Computed values

compound, symmetry, theory, result
strontium fluorotitanate, "Fm-3m, #225", HSE06, calculated direct gap Eg^dir 7.16 eV
AuCu2O4, "C2/c, #15", r²SCAN+U+rVV10, magnetic moment per atom 0.0 μB per atom